Computed values

Calculations on migration of the Cl_{O}–V_{O} pair in rutile tin dioxide (path: the lowest for long-range travel, charge +3) with HSE06 (remark: a rival form or path lies close; not checked against measurements) yield a migration volume ΔVm = ∂Em/∂P of 0.5 Å^3, a rate of change of the diffusion barrier with equibiaxial tensile strain in the (001) plane of 35 meV/%, a minimum strain derivative of the migration barrier over orientations, uniaxial stress along [100] (tensile strain positive) of -13 meV/% and a largest (most positive) strain coefficient of the migration energy among orientations, under uniaxial tension along [100] of 28 meV/%. Calculations on F hopping between interstitial positions in zinc oxide (path: the lowest for long-range travel within one plane, charge -1) with GGA-PBEsol (remark: a rival form or path lies close; not checked against measurements) yield a migration volume ΔVm = ∂Em/∂P of 1.3 Å^3, a rate of change of the diffusion barrier with equibiaxial tensile strain in the (001) plane of -30 meV/%, a minimum strain derivative of the migration barrier over orientations, uniaxial stress along [100] (tensile strain positive) of -38 meV/% and a largest (most positive) strain coefficient of the migration energy among orientations, under uniaxial tension along [100] of 21 meV/%. Calculations on Na hopping between interstitial positions in HZO (Pc, monoclinic) (an ordered alloy, path: the lowest for long-range travel along one line, charge +1) with HSE06 (remark: a rival form or path lies close; not checked against measurements) yield a migration volume ΔVm = ∂Em/∂P of 4.8 Å^3, a rate of change of the diffusion barrier with equibiaxial tensile strain in the (001) plane of -157 meV/% and a strain derivative of the migration barrier for uniaxial stress along [100] (tensile strain positive) of -112 meV/%. Calculations on migration of the Ti_{Mo}–V_{Mo} pair in molybdenum (path: the lowest for long-range travel) with RPBE (remark: a rival form or path lies close; the same calculation in PBEsol missed its lab check) yield a migration volume ΔVm = ∂Em/∂P of 0.6 Å^3, a biaxial strain sensitivity of the activation energy for migration, (110) plane, tension positive, signed minimum over orientations of -54 meV/%, a strain derivative of the migration barrier for biaxial strain in the (110) plane (tensile positive), maximum over orientations of 32 meV/%, a minimum strain derivative of the migration barrier over orientations, uniaxial stress along [100] (tensile strain positive) of -6 meV/% and a largest (most positive) strain coefficient of the migration energy among orientations, under uniaxial tension along [100] of -1 meV/%. With r²SCAN, we obtain for Zn hopping between interstitial positions in α-quartz silica (path: the lowest for long-range travel along one line, charge 0) (remark: a rival form or path lies close; not checked against measurements) a migration volume ΔVm = ∂Em/∂P of 7.4 Å^3, a rate of change of the diffusion barrier with equibiaxial tensile strain in the (001) plane of -49 meV/%, a minimum strain derivative of the migration barrier over orientations, uniaxial stress along [100] (tensile strain positive) of -37 meV/% and a largest (most positive) strain coefficient of the migration energy among orientations, under uniaxial tension along [100] of -2 meV/%. Calculations on migration of the Cu_{Ti}–V_{Ti} pair in titanium nitride (path: the lowest for long-range travel) with GGA-PBEsol (remark: a rival form or path lies close; not checked against measurements) yield a migration volume ΔVm = ∂Em/∂P of 6.5 Å^3, a biaxial strain sensitivity of the activation energy for migration, (001) plane, tension positive, signed minimum over orientations of -197 meV/%, a strain derivative of the migration barrier for biaxial strain in the (001) plane (tensile positive), maximum over orientations of -193 meV/%, a minimum strain derivative of the migration barrier over orientations, uniaxial stress along [100] (tensile strain positive) of -84 meV/% and a largest (most positive) strain coefficient of the migration energy among orientations, under uniaxial tension along [100] of -80 meV/%. With r²SCAN, we obtain for W hopping between interstitial positions in 4H-silicon carbide (path: the lowest for long-range travel within one plane, charge 0) (remark: a rival form or path lies close; not checked against measurements) a migration volume ΔVm = ∂Em/∂P of 6.2 Å^3, a rate of change of the diffusion barrier with equibiaxial tensile strain in the (001) plane of 56 meV/%, a minimum strain derivative of the migration barrier over orientations, uniaxial stress along [100] (tensile strain positive) of -53 meV/% and a largest (most positive) strain coefficient of the migration energy among orientations, under uniaxial tension along [100] of 103 meV/%. Calculations on Pt migration by the vacancy mechanism in C54 TiSi2 (Fddd) (path: the lowest for long-range travel along one line, on Ti's site, paired with a vacancy of Ti) with RPBE (remark: a rival form or path lies close; not checked against measurements) yield a migration volume ΔVm = ∂Em/∂P of 9.7 Å^3, a rate of change of the diffusion barrier with equibiaxial tensile strain in the (001) plane of -130 meV/% and a strain derivative of the migration barrier for uniaxial stress along [100] (tensile strain positive) of -66 meV/%.